DFT results

formula  space group  case  functional  result
Ge3N4  P31c  +1% biaxial strain in the (0001) plane, other dimensions held  PET-OMat-S (machine-learned potential)  strain energy 3.016 meV atom⁻¹; mean in-plane normal stress in the tension-positive convention 3.711 GPa
wurtzite boron phosphide  -  -  PBE  lowest zone-center optical phonon frequency (negative if imaginary) 215.4 1/cm
Sc3In2N5  I4/mmm  -  PET-MAD-S 1.6 (machine-learned potential)  E_f -1.30 eV per atom
Fe3GaO6  R3  -  r2SCAN+rVV10  total magnetic moment per atom 0.50 Bohr magnetons per atom